Calculated properties

r2SCAN gives Sc6C2O3 (space group #12) a compression modulus of 151 GPa. r2SCAN+rVV10 predicts that Nb2SnB (space group P63/mmc) has an E_f of -0.50 eV atom⁻¹.